At the r²SCAN+U level, RbMnHfF₇ in Cmcm, No. 63 shows a bulk modulus B0 of 68 GPa.
At the DFT-r2SCAN level, LiBO2 in P21/c shows a bulk modulus B0 of 62 GPa.